Calculated properties

* MoP (space group P-6m2), WC-type structure, in shear on (0001) along [1-100], other stresses relaxed: RPBE true shear stress τ at γ = 19.2% 19.7 GPa, true shear stress τ at γ = 21% 19.0 GPa
* clean Cu(100), C atom (in C5H5; bonded to H and 2 C, and to 2 Cu of the surface) of reacted MgCp2 (split into C5H5Mg (on Cu) and C5H5 (on Cu)), at a coverage of 0.99/nm²: PBEsol ΔSCF on r²SCAN+rVV10 geometries (remark: its lab check passed, but had no case like this; other products may be lower) BE(C 1s) relative to the Fermi edge with single-line experimental calibration 284.34 eV